[PBEsol] MoCo2 (P6_3/mmc): DOS near EF (about ±0.4 eV) = 1.537 states/eV per atom, G_VRH = 137.0 GPa, Young's modulus (Voigt–Reuss–Hill average) = 356.6 GPa, elastic stiffness constant C11 = 516.8 GPa, elastic stiffness constant C12 = 200.8 GPa, elastic stiffness constant C13 = 181.2 GPa
[PET-OMAD-S (machine-learned potential)] TlAl7 (R-3m): heat of formation = 0.12 eV per atom
[PBE] Hf6BSn2 (P-62m), on the lattice of Ti6BSn2: DOS near EF (about ±0.2 eV) = 0.498 states/eV per atom
[PET-OMAD-S (machine-learned potential)] Ga4InP3As2 (Cm): atomic volume = 22.1 Å³/atom
[PBEsol] Ca2ScNbO6 (P4/mmm), at 1.5 GPa: lattice parameter a = 3.973 Å, length of lattice vector c = 8.001 Å, volumetric mass density = 4.128 g/cc, average nearest-neighbor distance = 2.093 Å, minimum first-shell distance around Sc = 1.987 Å, largest Sc–ligand distance in the first coordination shell = 2.068 Å
[PBE+U] Li7Co3Mn2O12 (C2/m): lattice parameter a = 4.941 Å, unit-cell edge length b = 8.559 Å, length of lattice vector c = 9.624 Å, ∠(a, c) of the conventional cell = 99.90 °
[PET-OMAD-S (machine-learned potential)] Mg3Se2S (Imm2) (remark: without LO-TO splitting): highest Γ-point phonon frequency = 324 1/cm
[GW (G0W0@PBE)] TiGeO4 (Cmmm), +1% biaxial strain in the (010) plane: calculated minimum direct band gap = 2.779 eV
[PBE0@PBE] Bi3AsSe6, two-dimensional structure, +4.8% uniaxial strain along a shortest lattice vector, other dimensions held (remark: doubtful): electron affinity χ = 5.10 eV
[vdW-DF-cx] NbCo6Ge4Si2 (P-6m2): DOS near EF (about ±0.4 eV) = 0.768 states/eV per atom
[SevenNet-0 (machine-learned potential)] SnSiO4 (P2_1): bulk modulus = 12 GPa
[AM05] defect chalcopyrite HgAl2S4: average electron effective mass = 0.26 m0
[PET-OMat-S (machine-learned potential)] TiCuAl2 (R3m): bulk modulus = 101 GPa
[rVV10] GeBi2Te4 (R-3m), at 4 GPa: lowest optical phonon frequency at Γ (imaginary shown as negative) = 36.97 1/cm
[PET-OMAD-S (machine-learned potential)] Ti2TaNbRu4 (P4/mmm), +2% uniaxial strain along [110]: atomic volume = 14.9 Å³/atom
[PET-OMat-S (machine-learned potential)] Ti2GaAl (Cmmm): lowest optical phonon frequency at Γ (imaginary shown as negative) = 128.7 1/cm